DFT results

We ran r2SCAN on Co on Al's site in InAlP2 (P-4m2) and found that its distance from the Co atom to its nearest neighbour, P (charge +1) is 2.20 Å, its displacement of the Co atom from the lattice site (charge +1) is 0.06 Å, its distance from the Co atom to its nearest neighbour, P (charge -1) is 2.33 Å, its displacement of the Co atom from the lattice site (charge -1) is 0.00 Å, its distance from the Co atom to its nearest neighbour, P (charge -2) is 2.29 Å and its displacement of the Co atom from the lattice site (charge -2) is 0.14 Å.